Compound & Symmetry & System & Method & Remark & Result & lab value \\
\hline
KCo$_2$Se$_2$ & No. 139 & at 1.5 GPa & LDA & - & net magnetization 0.37 μ_B/atom & - \\
Bi1 Ge1 Sb1 Te4 & - & two-dimensional crystal & GGA-PBEsol & - & directionally averaged hole effective mass (harmonic mean) 0.377 m0 & - \\
MnFe$_2$ & No. 164 & -4.5% biaxial strain in the (0001) plane, other dimensions held & LDA & - & mean density of states in a window of roughly ±0.2 eV centred on E$_F$ 1.424 states/eV per atom; average Fermi velocity 3.353 10⁵ m/s; E$_{strain}$ 120.9 meV per atom; mean biaxial stress (tension positive) -49.42 GPa & - \\
Fe$_2$CoNi & No. 123 & - & GGA-PBE & - & cell volume per atom 11.5 Å³/atom & - \\
Al$_2$NP & No. 160 & -0.5% uniaxial strain along [1-100] & HSE & - & calculated smallest direct gap 0.257 eV & - \\
NiFe & No. 141 & - & GGA-PBEsol & - & net magnetization 1.62 μ_B/atom & Fe0.5Ni0.5 (alloy, Fm-3m): saturation moment per atom = 1.56 μB (single crystal, 300 K, disordered, volume magnetization) \\
Nb$_2$Al$_3$Co$_3$ & No. 115 & - & GGA-PBEsol & doubtful & net magnetization 0.23 μ_B/atom & - \\
Ge$_2$In$_2$STe$_4$ & No. 8 & at 8 GPa & LDA & - & cell volume per atom 23.5 Å³/atom & - \\
HfCoNiSi2 & I-4m2 & - & GGA-PBEsol & - & net magnetization 0.05 μ_B/atom & - \\
TlAg$_3$Se$_2$ & No. 12 & - & WC & - & directionally averaged hole effective mass (harmonic mean) 0.239 m0 & - \\
ordered Ge$_{0.125}$Si$_{0.875}$ & No. 146 & +0.8% biaxial strain in the (0001) plane & GGA-PBEsol & - & relative change in the (0001) interplanar spacing -0.461 % & - \\
VO2 & P42/mnm & on the lattice of SnO2 & LDA & - & net magnetization 0.33 μ_B/atom & - \\